{"compound": "CuBiS2", "space_group": "Pnma", "system": "-0.8% uniaxial strain along [001]", "method": "DFT-r2SCAN", "longest distance from Bi to its first shell of neighbours [Å]": 2.676, "mean transverse strain [%]": 0.274}
{"compound": "Y4AsBiSb2", "space_group": "Cmmm", "method": "DFT-r2SCAN", "longest distance from Bi to its first shell of neighbours [Å]": 3.165}